Simulation summary

C adatom sitting over a second-layer C, with a dangling bond and three Si back-bonds, near the SiO₂ interface on polar 4H-SiC faces, 0.5 Å into the amorphous SiO2 from interface 1, the Si face, (0001), of 4H-SiC against SiO2, total charge 0, reaction: C• + HF → C-F + H by r²SCAN+rVV10 (remark: one path at one site in one model; the released atom ends up bonded, not free; an end point may not be fully relaxed; not checked against measurements) → formation energy of the final state from the neutral dangling bond and gas-phase HF -0.86 eV
Ge dangling bond bonded to two Si atoms and one Ge atom near the interface between SiO₂ and fully relaxed Si₀.₂₅Ge₀.₇₅(001), 0.9 Å into the Si0.25Ge0.75 from interface 1, total charge 0, reaction: Ge• + HF → Ge-F + H by DFT-HSE06 (remark: one path at one site in one model; the released atom ends up bonded, not free; an end point may not be fully relaxed; the products have a lower arrangement; not checked against measurements) → formation energy of the final state from the neutral dangling bond and gas-phase HF 0.32 eV
an In dangling bond (backed by two As and one O) near the interface of HfO2 on In-terminated InAs(001), 0.3 Å into the InAs from interface 1, the upper cation-terminated (001) face of InAs against HfO2, total charge 0, reaction: among the atoms of In• + HF, a step that breaks As-In and F-H and forms As-H by DFT-HSE06 (remark: one path at one site in one model; not checked against measurements) → formation energy of the final state from the neutral dangling bond and gas-phase HF -0.28 eV